First-principles data

- (110)-oriented TaPtAl surface in F-43m, d_slab = 10.6 Å: rMS-RPBEl (remark: doubtful: it includes the strain energy of another functional's geometry) surface formation energy 2.49 J m⁻²
- Cu2ZnGa2S5 in Cm: HSE calculated VBM–CBM gap 1.72 eV
- NbSn3S8 in P3m1, I_S (site 3 of 8), 1-in-24 replacement: rev-vdW-DF2 density of states within about 0.4 eV of the Fermi energy 0.302 states/eV per atom
- (100)-oriented HfNi7As2 surface in I4/mmm, d_slab = 5.6 Å: HSE work function Φ 4.25 eV
- Sc3As2Te in P6_3/mmc, neutral Te_Sc (next to 3 As and 3 Te), 48-atom supercell: r²SCAN density of states within about 0.4 eV of the Fermi energy 0.332 states/eV per atom
- Zn4Cd3InGa4 in I4mm: r²SCAN+D3(BJ)-ATM density of states within about 0.4 eV of the Fermi energy 0.316 states/eV per atom, ΔH_mix relative to ZnInGa (P4/nmm) and ZnCdGa (P4/nmm) -0.259 meV/atom
- CaGe2O5 in P-1, C_O (site 4 of 5), doped with 10% carbon: GGA-PBEsol total magnetic moment per cell 2 μ_B
- (101)-oriented trirutile lithium hexafluorogermanate surface, d_slab = 8.1 Å: HSE surface formation energy 0.25 J m⁻²